high-temperature clinoenstatite (MgSiO3) in C2/c, monoclinic, ion: Li, by: interstitial, directions: 1 / a learned potential (on structures that it relaxed and DFT didn't) / migration barrier for interstitial Li along the easiest path, by a learned potential 0.77 eV